Computed values

SiO2 (space group P6422), +0.5% uniaxial strain along [11-20]; non-SCC DFTB (tight binding); energy relative to the unstrained cell: 0.125 meV/atom; uniaxial stress, positive in tension: 0.624 GPa
wurtzite InN (space group P63mc), -3% biaxial strain in the (10-10) plane; PET-OMat-S (machine-learned potential); energy relative to the unstrained cell: 19.18 meV/atom; mean in-plane stress, positive in tension: -6.415 GPa
tetragonal BaMnSb$_{2}$ (space group I4/mmm), (100) plane strained biaxially by -2.4%; CHGNet 0.3.0 (machine-learned potential); energy relative to the unstrained cell: 4.477 meV/atom; mean in-plane stress, positive in tension: -0.979 GPa
K2TaNbO6 (space group Pm), -2.25% biaxial strain in the (001) plane, other dimensions held; r2SCAN; energy relative to the unstrained cell: 18.63 meV/atom; mean in-plane stress, positive in tension: -11.27 GPa
tetragonal AgCd$_{2}$CCl (space group P4/mmm), +0.75% shear, axes [100] and [001]; PBE; energy relative to the unstrained cell: 0.057 meV/atom; shear stress: 0.128 GPa
tetragonal Mg$_{2}$GaVP$_{4}$ (space group I-4), (100) plane strained biaxially by -1%; r²SCAN+D3(BJ)-ATM; energy relative to the unstrained cell: 1.000 meV/atom; mean in-plane stress, positive in tension: -0.734 GPa
tetragonal Ru$_{2}$PtNi (space group P4/mmm), [100] axis strained uniaxially by +1.2%; PET-OMat-S (machine-learned potential); energy relative to the unstrained cell: 1.554 meV/atom; uniaxial stress, positive in tension: 3.047 GPa
trigonal YScN$_{2}$ (space group P3m1), (0001) plane strained biaxially by +2%; PBEsol; energy relative to the unstrained cell: 12.72 meV/atom; mean in-plane stress, positive in tension: 7.859 GPa
monoclinic ordered In$_{0.5}$Ga$_{0.5}$N (space group Cm), [001] axis strained uniaxially by +1%; PBEsol; energy relative to the unstrained cell: 0.719 meV/atom; uniaxial stress, positive in tension: 1.821 GPa
tetragonal Hf$_{2}$SnSiO$_{8}$ (space group I-4m2), (100) plane strained biaxially by +1.5%; r2SCAN; energy relative to the unstrained cell: 5.897 meV/atom; mean in-plane stress, positive in tension: 5.163 GPa
h-BN (space group P63/mmc), +1% biaxial strain in the (0001) plane; rev-vdW-DF2; energy relative to the unstrained cell: 5.696 meV/atom; mean in-plane stress, positive in tension: 10.29 GPa
orthorhombic ordered In$_{0.5}$Ga$_{0.5}$As (space group Aem2), [001] axis strained uniaxially by -1.5%; r2SCAN; energy relative to the unstrained cell: 1.188 meV/atom; uniaxial stress, positive in tension: -0.951 GPa